Calculated properties

[LDA] Ca2SrO3 in P-3m1: elastic stiffness constant C13 = 73.37 GPa, elastic stiffness constant C33 = 217.0 GPa, elastic stiffness constant C44 = 84.15 GPa, Poisson's ratio (Hill) = 0.236, aggregate compressional wave velocity VP = 7.232 km/s, aggregate shear-wave velocity VS = 4.252 km/s
[PBEsol] Ti2C in R-3m: elastic stiffness constant C13 = 68.28 GPa, elastic stiffness constant C33 = 228.9 GPa, elastic stiffness constant C44 = 54.17 GPa, Poisson's ratio (Hill) = 0.263, aggregate compressional wave velocity VP = 7.363 km/s, aggregate shear-wave velocity VS = 4.173 km/s
[HISS] HgMg5S4Te2 in R3: elastic stiffness constant C13 = 35.76 GPa, elastic stiffness constant C33 = 80.17 GPa, elastic stiffness constant C44 = 16.01 GPa, Poisson's ratio (Hill) = 0.344, aggregate compressional wave velocity VP = 4.492 km/s, aggregate shear-wave velocity VS = 2.190 km/s
[PBEsol] Rb3KSe2 in P-4m2: elastic stiffness constant C13 = 9.99 GPa, elastic stiffness constant C33 = 27.60 GPa, elastic stiffness constant C44 = 6.30 GPa, Poisson's ratio (Hill) = 0.302, aggregate compressional wave velocity VP = 2.879 km/s, aggregate shear-wave velocity VS = 1.533 km/s
[HSE06+D3(BJ)] TiZr2S3Se3 in P3m1: elastic stiffness constant C13 = 12.44 GPa, elastic stiffness constant C33 = 60.65 GPa, elastic stiffness constant C44 = 19.67 GPa, Poisson's ratio (Hill) = 0.203
[HISS] KNaAsH in P3m1: elastic stiffness constant C13 = 3.24 GPa, elastic stiffness constant C33 = 28.30 GPa, elastic stiffness constant C44 = 3.73 GPa, Poisson's ratio (Hill) = 0.288, aggregate compressional wave velocity VP = 3.500 km/s, aggregate shear-wave velocity VS = 1.910 km/s
[PBEsol] Ba4SbTe2Cl in I4/mmm: elastic stiffness constant C13 = 8.15 GPa, elastic stiffness constant C33 = 60.63 GPa, elastic stiffness constant C44 = 10.32 GPa, Poisson's ratio (Hill) = 0.259, aggregate compressional wave velocity VP = 3.213 km/s, aggregate shear-wave velocity VS = 1.833 km/s
[PBEsol] Cd2Zn4S3Se3 in P3m1: elastic stiffness constant C13 = 41.99 GPa, elastic stiffness constant C33 = 123.3 GPa, elastic stiffness constant C44 = 20.36 GPa, Poisson's ratio (Hill) = 0.331, aggregate compressional wave velocity VP = 4.364 km/s, aggregate shear-wave velocity VS = 2.195 km/s
[vdW-DF2] RbBrCl2 in R-3m: elastic stiffness constant C13 = 6.72 GPa, elastic stiffness constant C33 = 43.75 GPa, elastic stiffness constant C44 = 5.25 GPa, Poisson's ratio (Hill) = 0.329, aggregate compressional wave velocity VP = 2.800 km/s, aggregate shear-wave velocity VS = 1.415 km/s
[PBEsol] LiScSSe in P3m1: elastic stiffness constant C13 = 27.18 GPa, elastic stiffness constant C33 = 83.06 GPa, elastic stiffness constant C44 = 1.72 GPa, Poisson's ratio (Hill) = 0.385
[PBEsol] SrAg2Te2 in I4/mmm: elastic stiffness constant C13 = 34.46 GPa, elastic stiffness constant C33 = 96.67 GPa, elastic stiffness constant C44 = 8.73 GPa, Poisson's ratio (Hill) = 0.356, aggregate compressional wave velocity VP = 3.196 km/s, aggregate shear-wave velocity VS = 1.510 km/s
[PBEsol] MgSc2Zn in P4mm: elastic stiffness constant C13 = 44.98 GPa, elastic stiffness constant C33 = 96.03 GPa, elastic stiffness constant C44 = 58.30 GPa, direction-averaged ωp = 3.740 eV, unscreened plasma energy in the basal plane = 4.182 eV, ħω_p,c = 2.642 eV
[PBEsol] Nb2IrRh in P4/mmm: elastic stiffness constant C13 = 193.8 GPa, elastic stiffness constant C33 = 439.0 GPa, elastic stiffness constant C44 = 131.4 GPa, direction-averaged ωp = 7.168 eV, unscreened plasma energy in the basal plane = 7.604 eV, ħω_p,c = 6.205 eV
[LDA] Na3ClBr2 in P-3m1: elastic stiffness constant C13 = 20.82 GPa, elastic stiffness constant C33 = 40.66 GPa, elastic stiffness constant C44 = 20.13 GPa, Poisson's ratio (Hill) = 0.273, aggregate compressional wave velocity VP = 3.877 km/s, aggregate shear-wave velocity VS = 2.166 km/s
[PBEsol] LiAgAl2S4 in I-4: elastic stiffness constant C13 = 51.06 GPa, elastic stiffness constant C33 = 74.44 GPa, elastic stiffness constant C44 = 30.78 GPa, Poisson's ratio (Hill) = 0.334, aggregate compressional wave velocity VP = 5.362 km/s, aggregate shear-wave velocity VS = 2.678 km/s
[PBEsol] Al2SiTe in I-42d: elastic stiffness constant C13 = 42.86 GPa, elastic stiffness constant C33 = 86.53 GPa, elastic stiffness constant C44 = 36.65 GPa, Poisson's ratio (Hill) = 0.281, aggregate compressional wave velocity VP = 5.359 km/s, aggregate shear-wave velocity VS = 2.959 km/s